Calculated properties

- tetragonal Zn3RuTi4 (space group P4/mmm): DFT (r2SCAN) Ti–Ru nearest-neighbor distance 2.66 Å, Ti–Zn nearest-neighbor distance 2.70 Å
- monoclinic Sc5Ge4 (space group C2/m): DFT (r2SCAN) Fermi-level density of states 0.39 per eV per atom